Computed values

Q: What does HSE give for InAlMn$_2$N [P4/mmm]?
A: The calculated band gap is 0.00 eV.

Task: estimate the PET-OMat-S (machine-learned potential) result for InGeP [R3m].
Answer: elastic constant C44 11.26 GPa, Poisson's ratio (Hill average) 0.268, longitudinal speed of sound in a polycrystal 3.313 km/s, transverse speed of sound in a polycrystal 1.867 km/s and elastic Debye temperature 215.0 K

Q: What does GGA-PBEsol give for cubic barium titanium oxide [Pm$\bar{3}$m]?
A: The shear modulus (Hill average) is 116.4 GPa, the Young's modulus (Hill average) is 287.2 GPa, the elastic constant C11 is 319.0 GPa, the elastic constant C12 is 110.0 GPa and the elastic constant C44 is 125.1 GPa.
As measured, it has a Young's modulus of 120 GPa (cubic, ceramic, above Tc), a C11 of 214 GPa (cubic), a C12 of 140 GPa (cubic) and a C44 of 108 GPa (cubic, single crystal, paraelectric phase). As measured, BaTiO3 (P4mm) has a shear modulus of 38 GPa (ceramic, 298 K, about 99% dense, ultrasonic).

Q: What does WC give for NiCo$_2$W [P4/mmm] (+2.4% strain applied along the [001] axis) (remark: doubtful: the average over energy may be far from the value at the Fermi level itself, and can even change the other way)?
A: The density of states within about 0.2 eV of the Fermi level is 0.555 states/eV per atom.

Task: estimate the rVV10 result for Al$_2$Cu$_2$NiPtTa$_2$ [P$\bar{4}$m2].
Answer: density of states within about 0.2 eV of the Fermi level 0.461 states/eV per atom

Q: What does SG4 give for BeCd$_2$Mg$_3$Se$_6$ [P3m1]?
A: The hole mass (harmonic mean over directions) is 0.400 m_e, the shear modulus (Hill average) is 13.91 GPa, the Young's modulus (Hill average) is 38.29 GPa, the elastic constant C11 is 66.98 GPa and the elastic constant C12 is 42.25 GPa.

Task: estimate the BEEF-vdW result for V2O5 [Pnma].
Answer: median energy of the optical transitions 5.308 eV

Task: estimate the r²SCAN result for calcite-type FeBO3 [R-3c] (+1% uniaxial strain along [0001]).
Answer: lattice constant a 4.615 Å, lattice constant c 14.59 Å, density 4.244 g/cm³, mean distance to the nearest neighbour 1.509 Å, shortest distance from Fe to its first shell of neighbours 2.028 Å and longest distance from Fe to its first shell of neighbours 2.028 Å
Experimentally, unstrained FeBO3 (calcite structure, R-3c) has a = 4.626, c = 14.496 Å. Experimentally, unstrained FeBO3 (trigonal, R-3c) has a density of 4.28 g/cm³ (298 K, X-ray density).

Task: estimate the MS0 result for AlCo$_2$Si$_2$ [P$\bar{3}$m1].
Answer: energy of formation -0.41 eV per atom

Q: What does optB88-vdW give for ReTa$_3$S$_6$Se$_2$ [Imm2] ((010)-plane biaxial strain: +3%)?
A: The density of states within about 0.4 eV of the Fermi level is 0.413 states/eV per atom.

Task: estimate the r²SCAN result for Ga$_3$Zn [P4/mmm] (+0.5% strain applied along the [110] axis).
Answer: mean transverse strain -0.110 %

Q: What does GFN1-xTB (tight binding) give for Si$_5$GeSn$_4$ [R3m] ((10$\bar{1}$0)-plane biaxial strain: +1%)?
A: The energy relative to the unstrained cell is 1.708 meV/atom and the mean in-plane stress, positive in tension is 1.004 GPa.